Calculations on an ordered monolayer of the carboxylic acid C5H10O2 (R-COOH → RCOO* + H*, R = butyl, H* on a surface anion) on bare rutile GeO2(110) with rev-vdW-DF2 (remark: not checked against measurements; sensitive to the slab's thickness; a small difference, which magnifies errors; at one density or more, protons moved, so the layer isn't quite the equation's product) yield a reaction energy ΔEr per molecule inserted into the monolayer (from 3.74 to 4.20 molecules/nm², negative if downhill) of -0.7 eV.

With r2SCAN+rVV10 on rev-vdW-DF2 geometries, we obtain for an ordered monolayer of the carboxylic acid C13H23F3O2 (R-COOH → RCOO* + H*, R = 12,12,12-trifluorododecyl, H* on a surface anion) on rutile TiO2, clean (110) surface (remark: not checked against measurements; sensitive to the slab's thickness; a small difference, which magnifies errors; at one density or more, not every molecule is bonded to the surface; at one density or more, protons moved, so the layer isn't quite the equation's product) a reaction energy ΔEr per molecule inserted into the monolayer (from 3.49 to 3.92 molecules/nm², negative if downhill) of -1.0 eV.

Calculations on an ordered monolayer of the phosphonic acid C12H11O3P (R-PO(OH)2 → RPO3H* + ½ H2, R = biphenyl-4-yl) on bare Ta(110) with optB88-vdW on rev-vdW-DF2 geometries (remark: not checked against measurements; a small difference, which magnifies errors; at one density or more, a proton has passed between the heads, so the equation gives their average form) yield a reaction energy ΔEr per molecule inserted into the monolayer (from 4.35 to 5.21 molecules/nm², negative if downhill) of -1.3 eV.

With rev-vdW-DF2, we obtain for an ordered monolayer of the amine C8H19N (R-NH2 → RNH2*, R = octyl) on bare WC(0001), ending in W (remark: not checked against measurements; a small difference, which magnifies errors) a reaction energy ΔEr per molecule inserted into the monolayer (from 3.90 to 4.55 molecules/nm², negative if downhill) of -1.6 eV and a reaction energy ΔEr per molecule inserted into the monolayer (from 4.55 to 5.47 molecules/nm², negative if downhill) of -0.9 eV.

Calculations on an ordered monolayer of the thiol C11H22S (R-SH → RS* + ½ H2, R = undec-10-enyl) on bare Rh(111) with optB88-vdW on rev-vdW-DF2 geometries (remark: not checked against measurements; a small difference, which magnifies errors) yield a reaction energy ΔEr per molecule inserted into the monolayer (from 4.02 to 4.60 molecules/nm², negative if downhill) of -2.7 eV and a reaction energy ΔEr per molecule inserted into the monolayer (from 4.60 to 5.36 molecules/nm², negative if downhill) of -1.9 eV.

Calculations on an ordered monolayer of the phosphonic acid C6H7O3P (R-PO(OH)2 → RPO3H* + ½ H2, R = phenyl) on pristine (111) facet of Ag with r2SCAN+rVV10 on rev-vdW-DF2 geometries (remark: not checked against measurements; a small difference, which magnifies errors) yield a reaction energy ΔEr per molecule inserted into the monolayer (from 3.47 to 3.97 molecules/nm², negative if downhill) of -2.4 eV and a reaction energy ΔEr per molecule inserted into the monolayer (from 3.97 to 4.63 molecules/nm², negative if downhill) of -2.3 eV.

Calculations on an ordered monolayer of the carboxylic acid C8H8O2 (R-COOH → RCOO* + H*, R = benzyl, H* on a surface anion) on unmodified AlN (10-10) surface with BEEF-vdW on rev-vdW-DF2 geometries (remark: not checked against measurements; a small difference, which magnifies errors) yield a reaction energy ΔEr per molecule inserted into the monolayer (from 2.59 to 3.24 molecules/nm², negative if downhill) of -5.0 eV and a reaction energy ΔEr per molecule inserted into the monolayer (from 3.24 to 4.32 molecules/nm², negative if downhill) of -2.4 eV.

Calculations on an ordered monolayer of the thiol C18H38S (R-SH → RS* + H*, R = octadecyl, H* on a surface anion) on bare MgO(100) with BEEF-vdW on rev-vdW-DF2 geometries (remark: not checked against measurements; a small difference, which magnifies errors; at one density or more, protons moved, so the layer isn't quite the equation's product) yield a reaction energy ΔEr per molecule inserted into the monolayer (from 3.25 to 3.79 molecules/nm², negative if downhill) of -1.4 eV and a reaction energy ΔEr per molecule inserted into the monolayer (from 3.79 to 4.55 molecules/nm², negative if downhill) of -1.0 eV.